DFT results

Compound  Space group  Case  Functional  Remark  Result
orthorhombic FeCoSi  Pnma  -1.2% equibiaxial strain in (010)  MACE-MPA-0 (machine-learned potential)  -  strain-induced change in total energy 3.382 meV atom⁻¹; half-trace of the in-plane stress tensor (compression negative) -4.276 GPa
rhombohedral VMnCo$_{4}$Ga$_{2}$  R-3m  +1.5% equibiaxial strain in (0001)  PET-OMat-S (machine-learned potential)  -  strain-induced change in total energy 5.850 meV atom⁻¹; half-trace of the in-plane stress tensor (compression negative) 5.092 GPa
CaRuCuSi2  I-4m2  -1.5% biaxial strain in the (001) plane  r2SCAN  doubtful  strain-induced change in total energy 4.115 meV atom⁻¹
hexagonal Fe$_{6}$BSi$_{2}$  P-62m  +3% equibiaxial strain in (0001), other strain components zero  PET-OMat-S (machine-learned potential)  -  strain-induced change in total energy 25.66 meV atom⁻¹; half-trace of the in-plane stress tensor (compression negative) 11.97 GPa
orthorhombic SiSe$_{2}$  Ibam  +3% equibiaxial strain in (001), other strain components zero  MACE-MPA-0+D3(BJ) (machine-learned potential)  -  strain-induced change in total energy 5.141 meV atom⁻¹; half-trace of the in-plane stress tensor (compression negative) 0.841 GPa
tetragonal CdSe  P4$_{2}$/mnm  +1.5% equibiaxial strain in (100)  r2SCAN  -  strain-induced change in total energy 0.606 meV atom⁻¹; half-trace of the in-plane stress tensor (compression negative) 0.601 GPa
ε-TiO  -  +0.75% equibiaxial strain in (0001)  PBEsol  -  strain-induced change in total energy 1.643 meV atom⁻¹; half-trace of the in-plane stress tensor (compression negative) 3.393 GPa
Ba2Cu4Sn3Bi  P-4m2  -2% biaxial strain in the (100) plane  PBEsol  -  strain-induced change in total energy 6.242 meV atom⁻¹; half-trace of the in-plane stress tensor (compression negative) -2.171 GPa
hexagonal Ti$_{2}$Sn  P6$_{3}$/mmc  +2.4% [1-100]/[0001] shear strain  PBEsol  -  strain-induced change in total energy 1.713 meV atom⁻¹; τ$_{shear}$ 1.288 GPa
orthorhombic Sr$_{2}$Cu$_{3}$O$_{5}$  Immm  -1.5% equibiaxial strain in (001)  PET-MAD-S 1.6 (machine-learned potential)  -  strain-induced change in total energy 3.963 meV atom⁻¹; half-trace of the in-plane stress tensor (compression negative) -3.531 GPa
monoclinic ScTaCoSi$_{2}$  C2/m  +2% equibiaxial strain in (010), other strain components zero  MACE-MPA-0 (machine-learned potential)  -  strain-induced change in total energy 14.54 meV atom⁻¹; half-trace of the in-plane stress tensor (compression negative) 7.439 GPa
orthorhombic RuGa$_{2}$  Fddd  +0.5% equibiaxial strain in (001)  r2SCAN  -  strain-induced change in total energy 0.563 meV atom⁻¹; half-trace of the in-plane stress tensor (compression negative) 1.498 GPa
tetragonal Bi$_{8}$O$_{8}$Te$_{3}$S  P4/mmm  +1.5% [110]/[001] shear strain  PET-OMat-S (machine-learned potential)  -  strain-induced change in total energy -0.008 meV atom⁻¹; τ$_{shear}$ 0.025 GPa
tetragonal Cd$_{2}$OTe  I-42d  -0.75% equibiaxial strain in (100)  r2SCAN  -  strain-induced change in total energy 0.382 meV atom⁻¹; half-trace of the in-plane stress tensor (compression negative) -0.322 GPa
tetragonal RuCo$_{2}$NiAl$_{4}$  P4/mmm  +1.2% equibiaxial strain in (100)  r2SCAN  doubtful  strain-induced change in total energy 3.728 meV atom⁻¹; half-trace of the in-plane stress tensor (compression negative) 4.055 GPa
monoclinic Pb$_{5}$SO$_{8}$  P2$_{1}$/c  +2% equibiaxial strain in (001)  PBEsol  -  strain-induced change in total energy 2.238 meV atom⁻¹; half-trace of the in-plane stress tensor (compression negative) 0.946 GPa
trigonal Zr$_{6}$N  P-31m  uniaxial strain ε = +0.5% along [11-20]  SevenNet-0 (machine-learned potential)  -  strain-induced change in total energy 0.049 meV atom⁻¹; uniaxial normal stress (compression negative) 0.137 GPa
trigonal Hf$_{2}$Zr$_{3}$N$_{4}$  P-3m1  -1.5% equibiaxial strain in (0001)  r2SCAN  doubtful  strain-induced change in total energy 9.024 meV atom⁻¹
Sr2Pt4Si3  I-4m2  -3% biaxial strain in the (100) plane, other dimensions held  MACE-MPA-0 (machine-learned potential)  -  strain-induced change in total energy 29.96 meV atom⁻¹; half-trace of the in-plane stress tensor (compression negative) -8.778 GPa
orthorhombic B$_{7}$N$_{3}$P$_{3}$As  Imm2  uniaxial strain ε = +1.6% along [001]  r2SCAN  -  strain-induced change in total energy 2.974 meV atom⁻¹; uniaxial normal stress (compression negative) 6.654 GPa
tetragonal SrTiO$_{3}$  I4/mcm  -2% equibiaxial strain in (001)  LDA  -  strain-induced change in total energy 10.68 meV atom⁻¹; half-trace of the in-plane stress tensor (compression negative) -7.525 GPa
Ru2GeSi  P21  -1.2% biaxial strain in the (010) plane  PBEsol  -  strain-induced change in total energy 3.611 meV atom⁻¹; half-trace of the in-plane stress tensor (compression negative) -3.538 GPa
tetragonal Cu$_{5}$Al$_{4}$  I4/mmm  uniaxial strain ε = -1% along [100]  MACE-MPA-0 (machine-learned potential)  -  strain-induced change in total energy 0.493 meV atom⁻¹; uniaxial normal stress (compression negative) -1.219 GPa
cubic Cs$_{2}$NaZnF$_{6}$  Fm-3m  +1% equibiaxial strain in (111)  r2SCAN  -  strain-induced change in total energy 0.822 meV atom⁻¹; half-trace of the in-plane stress tensor (compression negative) 0.785 GPa